Computed values

elementary step CCHCHCCCHO* + * → CCHCHCCCO* + H* on Ir(211) by rev-vdW-DF2 (remark: this method missed its lab check) → activation barrier relative to the adsorbed reactant 0.78 eV